With WC, we obtain for Mo2 Ni1 (space group Fm-3m) a density of states N(E) averaged over approximately EF ± 0.2 eV of 1.280 states/eV per atom.
With rev-vdW-DF2, we obtain for Ge1 Pt1 Si1 V1 (space group Pm) a density of states N(E) averaged over approximately EF ± 0.2 eV of 0.634 states/eV per atom.
Calculations on Al2PBr (space group R-3m) (at 2 GPa) with LDA yield a density of states N(E) averaged over approximately EF ± 0.2 eV of 0.432 states/eV per atom.
Calculations on a 2D slab of Mo1 Re1 S4 with PBEsol yield a density of states N(E) averaged over approximately EF ± 0.2 eV of 0.497 states/eV per atom.
With PBE, we obtain for Er1 Nb1 S4 (space group I-4m2) a density of states N(E) averaged over approximately EF ± 0.2 eV of 3.226 states/eV per atom.
With PBEsol, we obtain for HFeSe2 (space group Pnnm) (+4.5% biaxial strain in the (100) plane, other dimensions held) a density of states N(E) averaged over approximately EF ± 0.2 eV of 0.490 states/eV per atom, a degree of spin polarisation around EF of -9.14 % and a maximum atom-resolved spin moment of 0.969 μB.
Calculations on Co1 Ni1 O4 Pd2 (space group C2/m) with PBE yield a density of states N(E) averaged over approximately EF ± 0.2 eV of 0.450 states/eV per atom, a degree of spin polarisation around EF of 41.26 % and a maximum atom-resolved spin moment of 0.707 μB.
Calculations on Nb1 S1 Se1 (space group P-3m1) (constrained to the MoSSe lattice) with PBE+D3(BJ) yield a density of states N(E) averaged over approximately EF ± 0.2 eV of 0.835 states/eV per atom.